formula	symmetry	method	volume per atom [Å³/atom]
Ni7GaAs2Te2	I4/mmm	r2SCAN	15.3